First-principles data

Q: What does r2SCAN+rVV10 give for CdSnO2 [P4mm] (at p = 4.5 GPa)?
A: The volumetric change is -8.963 %.